DFT results

the gas-phase reaction Rh(OAc)3 → Rh(OAc)2 + OAc / PBE0-D3(BJ) / Rh-O bond length to the leaving ligand in the reactant: 2.041 Å / total Wiberg-Mayer bond order to the leaving ligand: 0.83 / net Bader charge on the leaving group in the reactant: -0.47 e / De to unrelaxed fragments: 398 kJ mol⁻¹